Calculated properties

amorphous In-Ga-Zn oxide (In:Ga:Zn = 1:3:2), Zn atom (bonded to 4 O; 2.67 Å from the defect) at interstitial H (charge +1; as a hydroxyl; nearest metals Ga at 2.4 Å, In at 2.5 Å, In at 2.5 Å, Zn at 2.7 Å and Ga at 2.9 Å)
functional: DFT (r2SCAN)
remark: not checked against measurements; a learned potential made the glass; without the cell's charged background, about 0.2 eV higher per unit of positive charge; with the core hole its sign may differ
Zn 1s XPS binding energy shift (initial-state approximation) referenced to the mean of all Zn sites in the defect-free film: 0.43 eV
defect-induced initial-state shift in the Zn 1s binding energy of the same atom: 0.10 eV

Sc3OsC4 [Immm]
functional: TASK
remark: not checked against measurements; the lattice has imaginary phonons at 295 K in one or more functionals
G/A (ballistic) across (001): 0.165 ×10¹⁵ S/m²
G/A (ballistic) across (100): 0.290 ×10¹⁵ S/m²
G/A (ballistic) across (010): 0.663 ×10¹⁵ S/m²
G/A (ballistic) across (110): 0.463 ×10¹⁵ S/m²
G/A (ballistic) across (101): 0.286 ×10¹⁵ S/m²
G/A (ballistic) across (011): 0.627 ×10¹⁵ S/m²

gaseous CuCl(SMe2), name: chloro(dimethyl sulfide)copper
functional: G0W0@ωB97X-D3(BJ)//ωB97X-D3(BJ)
remark: not checked against measurements
BE of occupied level 1 (levels counted from the highest, degeneracies grouped): 9.0 eV
BE of occupied level 2 (levels counted from the highest, degeneracies grouped): 9.1 eV
BE of occupied level 3 (levels counted from the highest, degeneracies grouped): 9.9 eV
BE of occupied level 4 (levels counted from the highest, degeneracies grouped): 10.5 eV
BE of occupied level 5 (levels counted from the highest, degeneracies grouped): 10.5 eV
BE of occupied level 6 (levels counted from the highest, degeneracies grouped): 10.7 eV

a-InGaO (In:Ga = 1:5), In atom (bonded to 4 O; to 5 O without the defect; 3.83 Å from the defect) at an O vacancy holding one H (charge +1; as H on metal; the missing O was bonded to 3 Ga; nearest metals Ga at 1.9 Å, Ga at 2.1 Å, Ga at 2.4 Å, Ga at 3.4 Å and Ga at 3.6 Å)
functional: DFT (r2SCAN)
remark: not checked against measurements; a learned potential made the glass; includes a lasting rearrangement of the glass; without the cell's charged background, about 0.2 eV higher per unit of positive charge; with the core hole its sign may differ
In 1s XPS binding energy shift (initial-state approximation) referenced to the mean of all In sites in the defect-free film: 0.68 eV
defect-induced initial-state shift in the In 1s binding energy of the same atom: 0.44 eV

SiO2 on Si0.75Ge0.25(001) coherently strained to Si, Si dangling bond (backed by two Si and one Ge, a model of the Pb1 centre) near the interface, 1.0 Å into the Si0.75Ge0.25 from interface 1, total charge 0, reaction: Si-H → H in one of that atom's back bonds
functional: DFT (r2SCAN)
remark: one path at one site in one model; only H's modes are counted, with one too many at the saddle; the same calculation in HSE06 missed its lab check
zero-point energy contribution to the forward reaction barrier for hydrogen (¹H): -0.018 eV
zero-point energy correction to the forward activation energy, with deuterium: -0.013 eV
ΔE_ZPE,rev (H): -0.010 eV
zero-point correction to the reverse barrier with deuterium: -0.007 eV
ZPE(final state) − ZPE(initial state), H isotope: -0.009 eV
ZPE correction to the reaction energy (D): -0.006 eV

interstitial Rh impurity in hydrogenated silicon carbonitride dielectric (amorphous SiCN:H, [H] = 21 at.%), charge state -1, EF at midgap, averaged over the lowest-energy site of each cell
functional: r2SCAN+rVV10 on r2SCAN geometries
remark: not checked against measurements; the glass is a bond-switching model; the guest binds to a flaw of the glass in some cells
dissolution energy relative to bulk Rh: -1.01 eV
solution energy relative to an isolated Rh atom: -6.79 eV

beta-Si3N4 [P63/m], Tc on Si's site, charge 0, spin 1/2, about Cs symmetry, nucleus: Si with 4 N at 1.71 to 1.75 Å, 3.01 Å from the atom with the most spin, mean of 2 alike
functional: DD-PBE0 on HSE06 geometries
remark: the isotropic part lacks core polarization
²⁹Si isotropic hyperfine coupling constant: 1.83 MHz
²⁹Si dipolar hyperfine coupling T (A∥ = a_iso + 2T): -0.68 MHz

zinc blende GaN with Ca on 12.5% of the cation sites and Sn on 12.5% of the cation sites, stress-free, one quasi-random Ga36Ca6Sn6N48 cell
functional: DFT-LDA
remark: not checked against measurements
a-axis lattice parameter: 4.597 Å